{"compound": "triclinic K6O2Rb", "space_group": "P-1", "method": "r2SCAN+rVV10", "shortest K–O distance [Å]": 2.55, "shortest Rb–K distance [Å]": 4.76}
{"compound": "tetragonal InMg3Pd4", "space_group": "I4/mmm", "method": "r²SCAN", "hyperbolic bandwidth [eV]": 0.00}